First-principles data

bare Rh(111), surface Rh atom (bonded to 9 Rh, and to Cl of the adsorbate; 0.1 Å above the adsorbate-free surface's top heavy atom; one of 5 alike) beside reacted BCl3 (split into BCl2 (on Rh) and Cl (on Rh)), coverage 1.01 per nm² | r2SCAN ΔSCF on r2SCAN+rVV10 geometries (remark: its lab check passed, but had no case like this; other products may be lower) | Rh 3d5/2 core-level binding energy relative to E_F (calibrated against one experimental peak): 306.88 eV | E_B(Rh 3d5/2) − E_B(substrate Rh 3d5/2): -0.34 eV | initial-state term of ΔE_B(Rh 3d5/2) relative to the substrate line: -0.40 eV | final-state (screening) contribution to the Rh 3d5/2 binding energy shift from the substrate line: 0.06 eV